Calculated properties

| compound | case | method | remark | dTS(Ir-C), breaking bond [Å] | absolute value of the transition-state imaginary frequency, frozen slab [cm⁻¹] | net atomic Bader charges summed over the adsorbate in the transition state [e] | ZPE correction to Ea,fwd [eV] |
|---|---|---|---|---|---|---|---|
| the reaction IrCl(CO)3* → IrCl(CO)2* + CO* on Si-terminated IrSi(011) (axes b < a < c) precovered with 7.6 CH3 per nm² | 1.57 nm² cell | rev-vdW-DF2 | the layer rearranges into a higher form than its reference, and a lower one may exist | 2.54 | 88 | -1.11 | -0.01 |